Computed values

* ordered Ga0.75Al0.25Sb(11-20) slab (P3m1), 8.6 Å film: PBEsol ionization potential (IP) 4.9 eV